Computed values

| Crystal | Space group | Case | Theory | Remark | net magnetization [Bohr magnetons per atom] |
|---|---|---|---|---|---|
| NiO (nickel oxide) | R-3m, No. 166 | ε_[1-100] = -0.75%, uniaxial | HSE06 | - | 0.00 |
| Mn3Si2Te6 (manganese silicon telluride) | P-31c, No. 163 | - | LDA | not the ground state | 1.16 |